Calculated properties

Q: What does r²SCAN+rVV10 give for the reaction O-[C5H13O2Si]* + HfI4 → O-HfI3* + [C5H13O2Si]I at a full inhibitor layer of trimethoxy(propyl)silane (bound by Si(nPr)(OMe)3 + H* → SiC5H13O2* + CH4O; 2.8 per nm²) on a-SiO2 (4.1 OH/nm²) (1.45 nm² cell) (remark: not checked against measurements; a higher saddle may lie on the way; an unconfirmed saddle; one patch of a glass that a learned potential made; the slab has a lower form)?
A: The TS energy relative to separated reactants is 2.45 eV and the activation barrier relative to the adsorbed state is 2.95 eV.